Calculated properties

| formula | symmetry | system | functional | remark | result |
|---|---|---|---|---|---|
| SrFeGa4 | Pmma | In substituting for Ga (4-fold site), 1 in 16 | PBEsol+DMFT | - | maximum PM-phase persistent d-shell moment 1.082 μ_B; highest instantaneous on-site magnetic moment of the d electrons 1.969 μ_B |
| W4Ru6NiPt | P1 | - | GGA-PBEsol | - | formation energy from the elements 0.1 eV/atom |
| Ag2SnGeTe4 | Fmm2 | neutral Ag-on-Ge antisite, 32-atom cell | HSE12s | - | DOS near EF (about ±0.4 eV) 0.217 states/eV per atom |
| VRh2Pt | Ama2 | neutral Rh(V), 32-atom cell | r²SCAN | - | DOS near EF (about ±0.4 eV) 0.944 states/eV per atom |
| Zr3Au2Al | Fd-3m | Mo(Zr), 1 in 12 | HSE | - | energy of substitution 1.3 eV |
| NiPt(11-20) | P3m1 | 6.7 Å film | LDA | - | workfunction 5.0 eV |
| Pd3AuSn(001) | C2/c | 6.9 Å film | r2SCAN+SOC | - | DOS near EF (about ±0.2 eV) 0.469 states/eV per atom |
| CuSbAs2 | I-42d | Sn(Sb), 1 in 8 | LDA | - | DOS near EF (about ±0.4 eV) 0.205 states/eV per atom |
| Ag2GeS2Te | Imm2 | (100) surface, 8.3 Å film | HSE | - | CBM depth below vacuum 4.0 eV |
| BaZn2AlGe | I4mm | - | HISS+SOC | - | computed electronic band gap 0.0 eV |
| V2MoRu | P4/mmm | neutral Vac(V), 32-atom cell, from the pure elements | LDA | doubtful: it includes the strain energy of another functional's geometry | E_f 3.5 eV |
| Co2Cu5 | Immm | - | HISS | - | magnetization M 0.5 μB per atom |
| In2PAs | Pmn21 | (100) surface, 8.5 Å film | HSE | - | E_vac − E_VBM 5.5 eV |
| H6PNO4 | I-42d | Sb substituting for P, 1 in 4 | GGA-PBEsol | doubtful: it relaxed to a cell whose proportions differ from the given one's by over 8% | energy of substitution 4.9 eV |
| Mn2Fe3Ge3 | R-3m | - | r²SCAN | doubtful | average volume per atom 13 Å³/atom |
| Fr2PdSe2 | Immm | Cl(Se), 1 in 14 | GGA-PBEsol | - | energy of substitution -0.2 eV |
| CaPd2Sn(100) | Pmmn | 11.4 Å film | r²SCAN | - | surface energy σ 1.0 J m⁻² |
| Pd8Si2S(110) | C2/m | 7.6 Å film | r²SCAN | doubtful: the cells may differ in a second way, such as a distortion that only some of them made, so their differences needn't come from the stated change | mean nearest-neighbour distance 2.364 Å; separation of the film's two opposite outermost atomic planes 6.326 Å; smallest interatomic separation 2.306 Å |
| Cu2PdGeSe4 | I-42m | Sb(Se), 1 in 16 | LDA | doubtful: it includes the strain energy of another functional's geometry | energy of substitution 0.5 eV |
| Pd5AgSn3 | P63/mcm | (10-10) surface, 13.7 Å film | HSE12s | doubtful | DOS near EF (about ±0.2 eV) 0.303 states/eV per atom |
| Li2TeCl6 | P-31m | two-dimensional crystal, 3 layers | vdW-DF-cx | - | E_vac − E_VBM 7.2 eV |
| VPt2S6 | P-3m1 | Cr(V), 1 in 4 | HSE | - | total magnetization of the cell 5.267 μ_B; maximum spin magnetic moment on a single atom 3.077 μ_B; DOS near EF (about ±0.4 eV) 0.115 states/eV per atom; DOS spin polarization near EF 32.65 % |
| Y4Ni2SnGe4 | P-1 | Ga(Ge) (8-fold site), 1 in 12 | HISS | - | DOS near EF (about ±0.4 eV) 0.251 states/eV per atom |
| Ba3As2P | P-62m | - | rev-vdW-DF2 | - | computed max. energy gap near EF 0.303 eV; computed occupied-unoccupied gap 0.303 eV |